Fe₅₉B₃₂Cr₉ amorphous alloy / DFT (r2SCAN) (remark: a learned potential made the glass; this method failed its lab check) / vibrational thermal conductivity at 300 K: 0.89 W/(m K)